Simulation summary

ScPb2TaO6 (space group P4/mcc) by AM05 -> electron band mass 0.28 m0
In2Ga3P4As (space group R3m) by DFT (PBEsol) (remark: doubtful: the gap is so narrow that the bands may be inverted) -> electron band mass 0.06 m0